First-principles data

With HSE06, we obtain for rhombohedral GaS2Y [R-3m] a calculated minimum direct band gap of 2.48 eV. With HSE06, we obtain for orthorhombic SbOF (antimony(III) oxyfluoride) [Pbcm] a calculated minimum direct band gap of 4.70 eV.